Task: estimate the r2SCAN+rVV10 result for Y3BiSe in Pnma.
Answer: average Bader volume of Y 20.6 Å3, average Bader volume of Bi 44.3 Å3 and average Bader volume of Se 30.8 Å3

Task: estimate the DFT-r2SCAN result for Pt6Bi2As in C2/m.
Answer: average Bader volume of Pt 18.8 Å3, average Bader volume of Bi 20.3 Å3 and average Bader volume of As 13.7 Å3

Task: estimate the r2SCAN+rVV10 result for C18H16O3 in P-1.
Answer: average Bader volume of C 10.1 Å3, average Bader volume of H 6.2 Å3 and average Bader volume of O 16.6 Å3

Q: What does DFT-r2SCAN give for SrAg2In in P63/mmc?
A: The average Bader volume of Sr is 21.3 Å3, the average Bader volume of Ag is 27.1 Å3 and the average Bader volume of In is 29.0 Å3.